{"compound": "Lu2YIr", "space_group": "Pnma", "method": "DFT-r2SCAN", "density [g/cm³]": 10.34, "energy above competing phases [meV/atom]": 4, "cohesive energy [eV/atom]": 5.62, "states at Fermi level [per eV per atom]": 0.83}
{"compound": "ThI2Cl2", "space_group": "I41md", "method": "r2SCAN+rVV10", "density [g/cm³]": 5.48, "energy above competing phases [meV/atom]": 89, "cohesive energy [eV/atom]": 4.28}
{"compound": "NaZnSb", "space_group": "P63mc, #186", "method": "DFT-PBE", "density [g/cm³]": 4.33, "energy above competing phases [meV/atom]": 8, "cohesive energy [eV/atom]": 1.94}
{"compound": "Rb4O15", "space_group": "P1, #1", "method": "DFT-r2SCAN", "density [g/cm³]": 2.78, "energy above competing phases [meV/atom]": 132, "cohesive energy [eV/atom]": 2.87, "states at Fermi level [per eV per atom]": 0.53}
{"compound": "Ba4Fe3TiO12", "space_group": "Cm, #8", "method": "DFT-r2SCAN", "density [g/cm³]": 6.02, "energy above competing phases [meV/atom]": 3, "cohesive energy [eV/atom]": 5.59}
{"compound": "BaMnS2", "space_group": "Pnma, #62", "method": "DFT-r2SCAN", "density [g/cm³]": 4.19, "cohesive energy [eV/atom]": 4.61, "experimental value": "density 4.11 g/cm³ (SrZnO2 type, pycnometry)"}
{"compound": "KBr2", "space_group": "I4/mmm, #139", "method": "r2SCAN+rVV10", "density [g/cm³]": 3.15, "energy above competing phases [meV/atom]": 35, "cohesive energy [eV/atom]": 2.61}
{"compound": "LuCoAl2", "space_group": "Cmcm, #63", "method": "DFT-r2SCAN", "density [g/cm³]": 7.17, "energy above competing phases [meV/atom]": 10, "cohesive energy [eV/atom]": 4.56, "states at Fermi level [per eV per atom]": 0.67}
{"compound": "Co3NSe", "space_group": "Fd-3m, #227", "method": "DFT-PBEsol", "density [g/cm³]": 7.98, "states at Fermi level [per eV per atom]": 1.09}
{"compound": "EuThIr4", "space_group": "F-43m, #216", "method": "DFT-r2SCAN", "density [g/cm³]": 17.15, "energy above competing phases [meV/atom]": -44, "cohesive energy [eV/atom]": 6.87, "states at Fermi level [per eV per atom]": 0.69}
{"compound": "CsAgF4", "space_group": "I4/mcm", "method": "r2SCAN+rVV10", "density [g/cm³]": 4.50, "energy above competing phases [meV/atom]": 32, "cohesive energy [eV/atom]": 3.18}
{"compound": "Na3GdCl6", "space_group": "P21/c, #14", "method": "r2SCAN+rVV10", "density [g/cm³]": 2.96, "energy above competing phases [meV/atom]": 20, "cohesive energy [eV/atom]": 3.90}
{"compound": "KPdPS4", "space_group": "P42/mnm, #136", "method": "r2SCAN+rVV10", "density [g/cm³]": 2.65, "energy above competing phases [meV/atom]": 8, "cohesive energy [eV/atom]": 3.75}
{"compound": "KHSO4", "space_group": "P212121, #19", "method": "DFT-r2SCAN", "density [g/cm³]": 2.37, "energy above competing phases [meV/atom]": 5, "cohesive energy [eV/atom]": 4.16, "experimental value": "KHSO4 (orthorhombic, Pbca): density 2322 kg/m³ (298 K)"}
{"compound": "MoCl2", "space_group": "C2/m", "method": "r2SCAN+U+rVV10", "density [g/cm³]": 3.50, "experimental value": "MoCl2 (Cmce): density 3.71 g/cm³ (given as specific gravity)"}
{"compound": "rock-salt TaC", "method": "DFT-r2SCAN", "density [g/cm³]": 14.43, "cohesive energy [eV/atom]": 8.47, "states at Fermi level [per eV per atom]": 0.299, "experimental value": "density 14.5 g/cm³ (cubic, 293 K), cohesive energy 1635 kJ/mol (B1)"}
{"compound": "Li6SeS2", "space_group": "P-62m, #189", "method": "DFT-PBE", "density [g/cm³]": 2.25, "energy above competing phases [meV/atom]": 71, "cohesive energy [eV/atom]": 3.30}
{"compound": "Mg4V2O9", "space_group": "P-1", "system": "no spin", "method": "DFT-r2SCAN", "density [g/cm³]": 3.63, "cohesive energy [eV/atom]": 5.46}
{"compound": "ordered BSe0.5S0.5", "space_group": "R3m, #160", "method": "r2SCAN+rVV10", "density [g/cm³]": 3.67, "energy above competing phases [meV/atom]": 38, "cohesive energy [eV/atom]": 4.90}
{"compound": "CsMgBi", "space_group": "P4/nmm, #129", "method": "r2SCAN+rVV10", "density [g/cm³]": 5.40, "cohesive energy [eV/atom]": 2.36}
{"compound": "LaGdRhTe3", "space_group": "Cmcm, #63", "method": "DFT-r2SCAN", "density [g/cm³]": 7.63, "energy above competing phases [meV/atom]": 107, "cohesive energy [eV/atom]": 4.74, "states at Fermi level [per eV per atom]": 0.56}
{"compound": "YIrAl", "space_group": "Pnma, #62", "method": "DFT-r2SCAN", "density [g/cm³]": 8.93, "energy above competing phases [meV/atom]": -22, "cohesive energy [eV/atom]": 5.96, "states at Fermi level [per eV per atom]": 0.55}
{"compound": "Be3O(BO3)Br", "space_group": "C2, #5", "method": "r2SCAN+rVV10", "density [g/cm³]": 2.40, "energy above competing phases [meV/atom]": 86, "cohesive energy [eV/atom]": 5.97}
{"compound": "NbMoBe4C4", "space_group": "P63/mmc, #194", "method": "DFT-r2SCAN", "density [g/cm³]": 5.44, "cohesive energy [eV/atom]": 6.07, "states at Fermi level [per eV per atom]": 0.15}